DFT results

Crystal, Space group, Case, Functional, Remark, Enthalpy relative to the R-3m phase [meV/atom]
Ga1 Sb1, Cmcm, P = 2 GPa, SCAN, doubtful: it includes the strain energy of another functional's geometry, -221.4